Simulation summary

Calculations on a B atom (in B2H6; bonded to 3 H, and to Si of the surface) of reacted B2H6 (rearranged) on pristine p(2×2)-reconstructed Si(100) with buckled dimers (at a coverage of 0.85/nm²) with HSE06 ΔSCF on r2SCAN+rVV10 geometries (remark: its lab check passed, but had no case like this; other products may be lower) yield a B 1s binding energy (referenced to the vacuum level of the adsorbate-free surface, calibrated to one measured line) of 193.24 eV.